Q: What does r2SCAN meta-GGA give for NiSiAsP2 (Cm)?
A: The states at the Fermi level is 0.31 per eV per atom.

Q: What does r²SCAN+SOC give for Tl2Ba2S3 (C2/m)?
A: The valence spin splitting is 0.00 meV, the valence spin splitting coefficient α is 0.00 eV Å, the conduction spin splitting is 0.00 meV and the conduction spin splitting coefficient α is 0.00 eV Å.